Computed values

compound & symmetry & case & theory & result & experiment \\
\hline
SrAg$_{2}$GeS$_{2}$Se$_{2}$ & P1 & (010) plane strained biaxially by -3%, remaining dimensions unchanged & GW (G₀W₀@HSE06) & calculated band gap 1.3 eV & - \\
rutile-type ruthenium(IV) oxide & - & applied [100]–[001] shear of +2.25% & TPSS & calculated band gap 0.0 eV & unstrained RuO2 (rutile, P42/mnm): band gap = 0 eV (metallic, no gap) \\
Zn$_{2}$Cd$_{2}$SSe$_{2}$Te & Amm2 & - & r2SCAN & conduction-band effective mass 0.12 m_0 & - \\
CaAt2 & P-3m1 & +3% biaxial strain in the (0001) plane & LDA & conduction-band effective mass 0.21 m_0 & - \\
CuAsSe$_{4}$ & C2/m & - & r2SCAN & DOS within ~0.2 eV of E$_{F}$ 0.476 states/eV per atom & - \\
M'-lutetium tantalate & - & -1% isotropic strain within the (100) plane & BEEF-vdW & directional harmonic mean hole mass ⟨1/m$_{h}$*⟩⁻¹ 1.949 m_0 & - \\
CoPt2Cu2 & P-3m1 & -2.4% uniaxial strain along [0001] & r2SCAN & net magnetization 0.5 μB per atom & - \\
La$_{2}$Ir$_{3}$RhGe$_{4}$ & P$\bar{4}$m2 & under 20 GPa & r2SCAN & cell volume per atom 17 Å3/atom & - \\